Within r2SCAN+rVV10//rev-vdW-DF2, the reaction Ir(MeCp)(cod)* → Ir(MeCp)* + cod* on Ir(111) precovered with 5.6 NH per nm² (1.61 nm² cell, cod: 1,5-cyclooctadiene) (remark: the same calculation in rev-vdW-DF2 missed its lab check on clean surfaces' barriers; the layer has a lower arrangement that the search missed; the search may have missed a lower arrangement of the layer; the path may rise further; only an estimate, as no saddle converged) is found to have an activation barrier from the adsorbed reactant of 2.33 eV and an energy of the transition state relative to the gas-phase reactant of 0.99 eV. Within harmonic transition-state theory on optB88-vdW//rev-vdW-DF2, the reaction HCOOH* → HCO* + OH* on Mo(110) precovered with 2.3 acac per nm² (1.75 nm² cell, acac: acetylacetonate) (remark: the same calculation in rev-vdW-DF2 missed its lab check on clean surfaces' barriers; the layer has a lower arrangement that the search missed) is found to have a log10 of the forward rate constant in s⁻¹ (200 °C) of 7.2, a log10 of the forward rate constant in s⁻¹ (300 °C) of 8.2 and a log10 of the forward rate constant in s⁻¹ (400 °C) of 9.0. Lu substituting for Hf neighboring Lu substituting for Hf (LuHf–LuHf) in baddeleyite-type hafnium(IV) oxide (net spin 1 μB at charge -1 and 0 μB at charge -2, in a metastable form at charge -2) was studied in HISS (remark: one charge is never the lowest (negative U); the pair isn't bound at some charges; the host also self-traps holes; such barriers missed their lab check, and real ones can be far lower), where its Marcus capture barrier (hole capture at charge -2) equals 0.00 eV. Within PBEsol (partly with r2SCAN force constants) + T-matrix, Ca on Mg's site in MgO (space group Fm-3m) (neutral) (remark: not checked against measurements) is found to have a lowest resonant phonon-scattering frequency (sharp or broad, from the scattering phase shifts) of 11 THz. An H atom (of a hydroxyl; nearest O at 0.982 and 1.81 Å; its O has Zn at 1.99 Å (which has 4 O), In at 2.17 Å (6 O), Ga at 2.27 Å (5 O)) at interstitial H (charge +1; as a hydroxyl; nearest metals Zn at 2.3 Å, Ga at 2.6 Å, Ga at 2.7 Å, In at 2.9 Å and Zn at 2.9 Å) in a-InGaZnO (In:Ga:Zn = 1:1:4) was studied in LAK on r2SCAN geometries (remark: such values missed their lab check, which had only other elements; a learned potential made the glass), where its quadrupole coupling C_Q of ²H equals 0.242 MHz and its field-gradient asymmetry η equals 0.01. A Ga atom (bonded to 4 O at 1.82 to 1.90 Å) (the lower in coupling of 2 such) in a-InGaZnO (In:Ga:Zn = 1:4:1) (defect-free, quenched sample 7) was studied in LAK on r2SCAN geometries (remark: such values missed their lab check; a learned potential made the glass), where its quadrupole coupling C_Q of ⁷¹Ga equals -11.5 MHz. Within r²SCAN, S on O's site next to Zn on Ga's site in beta-Ga2O3 (space group C2/m) (charge +3, at a 6-fold site of Ga and a 4-fold site of O, C1 but nearly Cs symmetry, local vibrational mode: the 2nd highest of 2, an asymmetric O-S-O stretch) is found to have a share of the mode's kinetic energy (on an O 1.58 Å from the defect's S, the higher in share of 2 such) of 0.39, a share of the mode's kinetic energy (on the defect's S) of 0.33 and a share of the mode's kinetic energy (on an O 1.58 Å from the defect's S, the lower in share of 2 such) of 0.20. Within TASK, a missing Si atom close to the Al2O3/Si(001) heterointerface (8.6 Å into the Si from interface 2, the lower (001) face of Si against Al2O3, at a site bonded to 4 Si) (remark: one site in one model; a nearby site is lower; a lower state of another sort isn't counted; a broken-symmetry spin state; the same calculation in HSE06 missed its lab check) is found to have an effective correlation energy U (charge +1) of 0.50 eV. gaseous W(tBu)Cl5 (name: (tert-butyl)pentachlorotungsten) was studied in G0W0@ωB97X-D3(BJ)//ωB97X-D3(BJ) (remark: not checked against measurements), where its binding energy of occupied level 7 (counted from the highest, with levels of like energy grouped) equals 12.4 eV, its binding energy of occupied level 8 (counted from the highest, with levels of like energy grouped) equals 12.6 eV, its binding energy of occupied level 9 (counted from the highest, with levels of like energy grouped) equals 12.9 eV, its binding energy of occupied level 10 (counted from the highest, with levels of like energy grouped) equals 13.4 eV, its binding energy of occupied level 11 (counted from the highest, with levels of like energy grouped) equals 13.6 eV and its binding energy of occupied level 12 (counted from the highest, with levels of like energy grouped) equals 13.8 eV. Within r2SCAN+rVV10, a supported Pd_4 cluster on bare c-TaN(100) with a distorted substrate (unreacted with the surface) (remark: this method missed its lab check; the slab's magnetism may be an artefact; a soft, vacancy-free slab, unlike the real crystal) is found to have an energy of the heaped or upright form less the flat-lying form of 0.53 eV. Within HISS, an O vacancy with added F near the interface of amorphous HfO2 on amorphous InGaZnO4 (2.0 Å into the amorphous InGaZnO4 from interface 2) (remark: one site in one model; shallow levels aren't counted) is found to have a stable charge across the gap of amorphous InGaZnO4 of 1 e. Within ωB97M-V//ωB97X-D3(BJ), the gas-phase dissociative ionization e⁻ + Cu(nacnac)(N2) → Cu(N2) + nacnac⁺ (rearranged) + 2 e⁻ (nacnac: N,N'-dimethyl-2,4-pentanediiminato) (remark: not checked against measurements; a ligand is only loosely held, with no true bond) is found to have a thermochemical threshold energy at 0 K of 8.35 eV. Within ωB97M-V/C-PCM//B3LYP-D4, the aqueous cleavage of the Al-N bond of Al(NH2)2(NH3)-NHAl(NH2)2(NH3) (a cluster model of AlN) by HF2⁻ (3 further explicit waters, etchant at 1 mol/L, a path on which the metal first binds the new group) (remark: this method missed its lab check; the change with temperature is unreliable; the metal has fewer neighbors than in many solids, so may react far more easily than its film; the metal may hold too few waters; ωB97M-V's barriers on metals are below measured ones; forms with a further bridge, which can be much lower, were left out) is found to have a log10 of the Eyring rate per bond in s⁻¹ (80 °C, 1 mol/L of etchant) of 6.2. Within r²SCAN, an O atom (bonded to 1 In and 2 Ga; 1.92 Å from the defect) at interstitial H (charge +1; as a hydroxyl; nearest metals Ga at 2.2 Å, In at 2.6 Å, In at 2.6 Å, In at 2.7 Å and In at 2.7 Å) in amorphous In-Ga-O with In:Ga = 3:1 (remark: such values missed their lab check; a learned potential made the glass) is found to have a quadrupole coupling C_Q of ¹⁷O of 4.74 MHz and a field-gradient asymmetry η of 0.75. Within HSE, B on Si's site next to interstitial H in HfSiO4 (space group I41/amd) (charge -1, spin 1/2, about C1 symmetry, nucleus: Hf with 8 O at 2.10 to 2.35 Å, 3.41 Å from the atom with the most spin) (remark: this charge is never the stable one; the isotropic part lacks core polarization) is found to have an isotropic ¹⁷⁷Hf hyperfine coupling a of 28.3 MHz and an axial ¹⁷⁷Hf hyperfine coupling b (A∥ = a + 2b) of 1.26 MHz. an intermediate of the gas-phase ligand exchange Ir(CH3)3F3 + Al(CH3)3 → Ir(CH3)4F2 + Al(CH3)2F (doublet, whose only reacting bonds are the old Al-C and the new Al-F, off the path) was studied in r2SCAN-D4//ωB97X-D3(BJ) (remark: not checked against measurements; strong spin-orbit coupling is left out), where its enthalpy at 298 K relative to the separated reactants equals -180.7 kJ/mol.